DFT results

compound, space group, case, measured, functional, remark, result
CsNa₅Bi₂, No. 156, -, -, LDA, -, bulk elastic modulus 16 GPa
V₂Fe₃Si, No. 194, "(10-10) surface, film thickness 4.0 Å", -, r²SCAN, doubtful, density of electronic states g(E) within roughly 0.2 eV on either side of the Fermi level 0.666 states/eV per atom; spin polarisation in the vicinity of the Fermi level -5.15 %; highest spin moment of any atom 3.161 μB
Ta₈Rh, No. 139, -, -, PET-OMat-S (machine-learned potential), -, second-order elastic constant C44 56.24 GPa; VRH Poisson's ratio 0.375; longitudinal wave speed cL in a polycrystal 4.102 km/s; transverse elastic wave velocity in the polycrystal 1.835 km/s; θD from elastic constants 236.4 K
Nb₂WCN₂, No. 187, "substitutional P impurity at the N site, substituted fraction x = 1/8", -, optB88-vdW, -, density of electronic states g(E) within roughly 0.4 eV on either side of the Fermi level 0.265 states/eV per atom
MnFe₂Co₉, No. 123, -, -, PBEsol, -, second-order elastic constant C13 184.2 GPa; second-order elastic constant C33 315.0 GPa; second-order elastic constant C44 153.2 GPa; highest spin moment of any atom 2.374 μB; VRH Poisson's ratio 0.294
Co2PdNi6, C2/m, "(001) surface, 21.3 Å film", -, r²SCAN, -, density of electronic states g(E) within roughly 0.2 eV on either side of the Fermi level 1.049 states/eV per atom; spin polarisation in the vicinity of the Fermi level -73.23 %; highest spin moment of any atom 2.047 μB
Ga₄BAs₃Sb₂, No. 160, -, -, MACE-MPA-0 (machine-learned potential), -, cell volume per atom 23.7 Å^3/atom
Ga₃Al₂P₃Sb₂, No. 160, "substitutional S impurity at the Sb site (next to 4 Ga), substituted fraction x = 1/8", -, PET-OMat-S (machine-learned potential), -, energy of substitution -0.80 eV
Co₅Ag₃, No. 156, "substitutional Zn impurity at the Co site (site 5 of 5), doped with 5% zinc", -, r²SCAN, "doubtful: the cells may differ in a second way, such as a distortion that only some of them made, so their differences needn't come from the stated change", lattice parameter along the a axis 2.673 Å; lattice parameter c 17.45 Å; mean distance between the dopant and its 12 nearest neighbours 2.728 Å; relative change in mean atomic volume 0.757 %
ScRhCu₂, No. 139, "(100) surface, film thickness 5.5 Å", -, PBEsol, -, surface energy 2.14 J m⁻²
AuSn, No. 62, "(100) surface, film thickness 17.3 Å", "bulk AuSn (B8_1, P63/mmc): band gap = 0 eV (a metal, no gap)", PBEsol, -, calculated Eg 0.00 eV
vacancy-ordered double perovskite Rb₂PdBr₆, -, "(110) surface, film thickness 3.6 Å", -, HSE06, -, nearest-neighbor distance averaged over all atoms 2.692 Å; slab thickness d between the centres of the outermost atoms 3.530 Å; smallest interatomic separation 2.477 Å
OsTlO₃, No. 148, "(11-20) surface, film thickness 8.2 Å", -, HISS, -, calculated Eg 0.31 eV
Sc4Au3Sn, R-3m, "Al substituting for Sn, 1 in 4", -, r²SCAN+SOC, -, energy of substitution 0.07 eV
ZnHfN2, P3m1, "(11-20) surface, 4.8 Å film", -, HSE12, doubtful: it includes the strain energy of another functional's geometry, surface energy 1.83 J m⁻²
Fe2O3, R-3c, "Br substituting for O, 1 in 24", -, r²SCAN, doubtful, energy of substitution -0.05 eV
BaMgAg, No. 139, "neutral Mg vacancy, 30-site supercell, all Δμ = 0 relative to the elemental phases", -, r²SCAN+SOC, doubtful: it includes the strain energy of another functional's geometry, formation energy 0.85 eV
La₃AuAl₃Si₂, No. 189, "(10-10) surface, film thickness 6.2 Å", -, HISS, -, calculated Eg 0.00 eV
Ti₈Nb, No. 139, "(110) surface, film thickness 12.3 Å", -, HSE06, -, E_vac − EF 3.97 eV
RuIr, No. 164, "(10-10) surface, film thickness 4.7 Å", -, WC, -, E_vac − EF 5.29 eV
Ni₃AgCoCuSn₂, No. 6, -, -, r²SCAN, -, density of electronic states g(E) within roughly 0.4 eV on either side of the Fermi level 0.612 states/eV per atom; spin polarisation in the vicinity of the Fermi level -20.84 %; highest spin moment of any atom 1.712 μB
Ta₂Ti₃C₅, No. 71, -, -, HSE06, -, density of electronic states g(E) within roughly 0.2 eV on either side of the Fermi level 0.224 states/eV per atom
YMoN₃, No. 26, "(110) surface, film thickness 12.1 Å", -, HSE06, -, surface energy 1.33 J m⁻²
ZrTi₂TaGe₂, No. 99, -, -, vdW-DF-C09, -, density of electronic states g(E) within roughly 0.4 eV on either side of the Fermi level 0.702 states/eV per atom
MgCd₂STe₂, No. 44, "(010) surface, film thickness 19.9 Å", -, r²SCAN+D4+SOC, doubtful: it includes the strain energy of another functional's geometry, surface energy 0.35 J m⁻²
Au₃SnBi₃, -, "slab model of the (10-11) surface, thickness ≈ 14 Å, indices referred to the ordered cell, Pb substituted for the outermost Bi", -, optB88-vdW, -, calculated Eg 0.00 eV
Ba3Mg4La, P4/mmm, "(110) surface, 11.7 Å film", -, HSEsol, -, density of electronic states g(E) within roughly 0.2 eV on either side of the Fermi level 0.972 states/eV per atom
Nb3Rh, P4/mmm, "W substituting for Nb (next to 8 Nb), 1 in 24", -, PBEsol, -, energy of substitution 0.20 eV
Sc5Bi, Cmmm, "(100) surface, 4.5 Å film", -, HSEsol+SOC, -, density of electronic states g(E) within roughly 0.2 eV on either side of the Fermi level 1.251 states/eV per atom
CdI2-type NiO₂, -, "substitutional Cd impurity at the Ni site, doped with 5.56% cadmium", -, rVV10, -, net magnetic moment of the simulation cell (spin only) 2 μB; highest spin moment of any atom 0.246 μB
Hf₂WTiO₈, No. 44, -, -, PET-OMat-S (machine-learned potential), -, cell volume per atom 12.1 Å^3/atom
MnFe₂B, No. 82, "(110) surface, film thickness 11.8 Å", -, r²SCAN, -, calculated Eg 0.00 eV